First-principles data

* bare W(110) versus amorphous SiO2 with 4.1 OH per nm², initial uptake of HfI4 after the inhibitor acetylacetone (enol) (100 Pa; a layer with a one-molecule gap in each cell wherever it stays), precursor at 10 Pa: transition-state theory on optB88-vdW//r2SCAN+rVV10 (no better than guessing on published processes) (remark: r2SCAN+rVV10 missed its lab check on sticking probabilities; first steps on ideal surfaces, not a film's selectivity; one patch of a glass that a learned potential made; the reference surface relaxed to a lower form; the slab has a lower form; this approach missed its lab check on selectivity; uptake on W(110) may be too high) log10(R_W(110)/R_SiO2) for uptake at 150 °C 0.0, log10(R_W(110)/R_SiO2) for uptake at 250 °C 0.0, log10(R_W(110)/R_SiO2) for uptake at 350 °C 0.0